DFT results

[r2SCAN] rearranged form of fluorinated monoclinic HfO2(-111), with F, then modified (O replaced by 2 F: 0.8 per nm²), recoil ejection of HfF3 from the surface, kick along the outward normal to the group HfF3 as a whole, which has 3 Hf-F bonds to the surface and whose Hf lies 1.07 Å below the highest atom, 1.31 nm² cell at 0 K: mean length of its Hf-F bonds to the surface before the kick = 2.20 angstrom, average intra-group Hf-F bond length before the kick = 1.88 angstrom, total Bader charge of the group before recoil = 0.76 e, pre-recoil Bader charge QB of the Hf that receives the kick = 2.75 e, mean Bader charge on the bonded F neighbors before the kick = -0.74 e